At the r2SCAN level, TlK3F4 (I4/mmm, No. 139) shows a calculated band gap of 4.43 eV. According to r2SCAN, Pt3MgLa2P4 (P-4m2, No. 115) has a lanthanum 5d occupation number per atom of 2.2, a band center ε_5d − EF of occupied La states of -3.73 eV, a lanthanum 4f occupation number per atom of 0.2, a band center ε_4f − EF of occupied La states of -2.23 eV, a platinum 5d occupation number per atom of 8.8 and a band center ε_5d − EF of occupied Pt states of -4.52 eV. At the r2SCAN level, beta′-ZnAg (Pm-3m, No. 221) shows a spectral position of the reflectivity minimum of 540 nm and a R_min at the reflectivity dip of 51 %. According to r²SCAN+rVV10 shifted to the HSE06 gap, U2LaRb3Te6 (C2/m, No. 12) has a calculated absorption threshold measured from the band-gap energy of 0.01 eV, an E_onset (direct absorption, α = 10/μm) of 1.66 eV, an α at 589 nm (direct transitions only) of 11 per μm and an ideal solar conversion efficiency of a 0.5 micron thick PV cell without phonon-assisted absorption of 31.9 %. According to r²SCAN+rVV10, C15H10ClNO2 (P-1, No. 2) has a nitrogen 2p occupation number per atom of 3.3, a barycentre of the filled part of the N 2p band referenced to the valence band edge Ev of -5.64 eV, a chlorine 3p occupation number per atom of 5.0 and a barycentre of the filled part of the Cl 3p band referenced to the valence band edge Ev of -3.48 eV. According to r2SCAN, CuPd2Ca2 (C2/c, No. 15) has a palladium 4d occupation number per atom of 9.6, a band center ε_4d − EF of occupied Pd states of -2.98 eV, a copper 3d occupation number per atom of 9.8 and a band center ε_3d − EF of occupied Cu states of -2.56 eV. At the r2SCAN level, HfNa2KF8 (P2/m, No. 10) shows a hole effective mass along the a axis of 11 m_e. According to r2SCAN, Sn2LaCa3 (Pmc2_1, No. 26) (remark: metallic, and in good metals electrons carry most of the heat) has a ratio of bulk to shear moduli (K/G) of 1.86, a longitudinal wave speed cL of 3.96 km/s, a transverse elastic wave velocity vt of 2.22 km/s, an average acoustic velocity of 2.47 km/s, a Debye temperature of 230 K and a κph,min of 0.46 W/(m·K). At the r2SCAN level, Ta6NbRu2 (C2/m) shows an unscreened plasma frequency of 4.95 eV, an RMS Fermi velocity of 5.16 ×10⁵ m/s, a ρ·λ of 11.5 ×10⁻¹⁶ Ω m², a min. plasma freq. of 4.61 eV, a Drude plasma energy (maximum over directions) of 5.49 eV and a resistivity–mean free path product along the best axis of 9.14 ×10⁻¹⁶ Ω m². At the r2SCAN level, RhMgCa2Ba (P4/mmm, No. 123) shows an unscreened free-carrier plasma energy ħω_p of 3.34 eV, a lowest unscreened intraband plasma energy over electric-field directions of 2.94 eV, a first (lowest) plasmon energy of 8.30 eV, a negative of the ratio of the real to the imaginary part of the permittivity at 633 nm of 0.20, a solar absorptance at zero transmittance of 48 % and a daylight transmittance of a 10 nm film of 40 %. At the r2SCAN level, Mo3N2 (R-3c, No. 167) shows a calculated band gap of 0.00 eV. At the r2SCAN level, Pt5PdAs (P4/mmm, No. 123) shows a L* value of 83, a CIELAB a* of -1, a CIELAB b* of 4 and a chroma (C*ab) of 4.